Calculated properties

Compound & System & Functional & Remark & Segregation energy from its most stable site in bulk Cu (negative if bound) (most stable site) [eV] \\
\hline
Mn solute at the Σ13(320)[001] symmetric tilt grain boundary of fcc Cu & solute concentration per unit boundary area: 1.45 nm⁻² & DFT (r2SCAN) & this method missed its lab check & -0.43 \\